DFT results

PBEsol predicts that LiPdP (F-43m) has a lowest q = 0 optical phonon frequency ν_opt (minus sign if imaginary) of 242.1 cm^-1, a λe-ph of 0.665 and an electron mean free path (EMFP) at 300 K of 5.140 nm.
HSE06 gives MgSc2SnN4 (I-42m) a lowest q = 0 optical phonon frequency ν_opt (minus sign if imaginary) of 198.6 cm^-1.
DD-PBE0 gives Al2TeSe4 (I4/m) (pressurized to 1 GPa) a calculated band gap of 2.1 eV.
r2SCAN gives FrLuSe2 (P6_3/mmc) a lowest q = 0 optical phonon frequency ν_opt (minus sign if imaginary) of 29.27 cm^-1, a mean electronic dielectric constant ε∞ of 5.305, a n∞ (orientational average) of 2.303 and a birefringence Δn (ne − no) of -0.107.
SevenNet-0 (machine-learned potential) predicts that KAgAl2S4 (I-42m) has an elastic tensor component C11 of 54.77 GPa, an elastic tensor component C12 of 43.81 GPa, an elastic tensor component C13 of 37.10 GPa, an elastic tensor component C33 of 84.94 GPa, an elastic tensor component C44 of -2.03 GPa and a highest phonon frequency at q = 0 for the cell used in the calculation of 437.9 cm^-1.
HSE06 predicts that GeSi4C5 (Imm2) (on the lattice of SnSi4C5) has a calculated band gap of 2.2 eV.
HSE06 predicts that BaCu2P4 (Fddd) has a calculated minimum direct band gap of 1.128 eV.
LDA (VWN) predicts that SnSb2Te4 (R-3m) has a calculated minimum direct band gap of 0.158 eV.
LDA gives SrSnWO6 (P312) (remark: doubtful: it includes the strain energy of another functional's geometry) a formation energy per atom of -2.6 eV atom⁻¹.
PET-MAD-S 1.6+D3(BJ) (machine-learned potential) gives Cs2CaThSe4 (P2/m) a formation energy per atom of -2.0 eV atom⁻¹.
HSE06 gives ZrRuRh2B (P4/mmm) a calculated band gap of 0.0 eV.
r2SCAN+rVV10 gives Ti4STe7 (P3m1) an elastic tensor component C44 of 8.52 GPa and a Poisson's ratio (Hill) of 0.277.
r2SCAN+rVV10 predicts that Hf2ZrS4Se2 (P3m1) has an average volume per atom of 23 Å3/atom.
SevenNet-l3i5 (machine-learned potential) gives Li2CdSiSe3Te (Cm) a bulk modulus B of 30 GPa.
r2SCAN+D3(BJ) predicts that Ba2SrWO6 (C2/m) (remark: without LO-TO splitting) has a top zone-centre optical mode of 820 cm^-1.
PBEsol gives Ba2IrZnO6 (Fm-3m) ((001) biaxial strain, ε∥ = +2%, ε⊥ = 0) (remark: not the ground state; doubtful: two programs disagree under PBEsol) a DOS near EF (about ±0.2 eV) of 0.348 states/eV per atom and a spin polarisation of the electronic states near the Fermi level of 39.52 %.
r2SCAN predicts that PtPbF6 (R-3) (remark: without LO-TO splitting) has a top zone-centre optical mode of 591 cm^-1.
PET-OMat-S (machine-learned potential) gives Mn5Ge (Cmmm) a formation energy per atom of -0.1 eV atom⁻¹.
r2SCAN+SOC gives HfZrIn (P4/nmm) (-1.2% biaxial strain in the (110) plane) a DOS near EF (about ±0.2 eV) of 0.815 states/eV per atom.
PBEsol predicts that AlB2-type ScZn2 ((0001) biaxial strain, ε = -2%) has an average volume per atom of 16 Å3/atom.
r2SCAN+SOC predicts that Ti7Ge (Pm-3) has a DOS near EF (about ±0.2 eV) of 1.492 states/eV per atom.
LDA gives MgHg2Zn2Te5 (Imm2) a formation energy per atom of -0.4 eV atom⁻¹.
r2SCAN predicts that CuSbTe (Pnma) has a lowest q = 0 optical phonon frequency ν_opt (minus sign if imaginary) of 31.61 cm^-1, a mean κ_lat (T = 300 K) of 8.126 W/(m·K) and an average lattice thermal conductivity of the isotopically pure crystal at 300 K of 8.238 W/(m·K).
r2SCAN+D3(BJ)-ATM+SOC predicts that KCdYF6 (P312) has an average electron effective mass of 0.65 m_e.
PBEsol gives BiO2 (C2/c) (uniaxial strain ∥ [001]: +3%, transverse dimensions constant) a lowest q = 0 optical phonon frequency ν_opt (minus sign if imaginary) of 47.29 cm^-1, a mean electronic dielectric constant ε∞ of 7.564 and a n∞ (orientational average) of 2.750.
GFN1-xTB (tight binding) gives B3GaP4 (P3m1) a bulk modulus B of 121 GPa.
r2SCAN predicts that AgAu (Pmma) (constrained to the PdAu lattice) has a lowest q = 0 optical phonon frequency ν_opt (minus sign if imaginary) of 60.73 cm^-1.
BEEF-vdW predicts that La2PtAl (Amm2) has a formation energy per atom of -0.7 eV atom⁻¹.
r2SCAN gives HfTiGe2O8 (I-4) (pressurized to 2 GPa) a lowest q = 0 optical phonon frequency ν_opt (minus sign if imaginary) of 152.0 cm^-1, a mean electronic dielectric constant ε∞ of 5.151, a n∞ (orientational average) of 2.270 and a birefringence Δn (ne − no) of -0.088.
PBEsol predicts that Al4BP5 (R3m) (remark: doubtful) has an average electron effective mass of 0.22 m_e.
PBEsol predicts that BeAg2IBr3 (Cm) has an average electron effective mass of 0.27 m_e.
HSE06 predicts that Sc4In2AsTe (Cmmm) has a formation energy per atom of -0.8 eV atom⁻¹.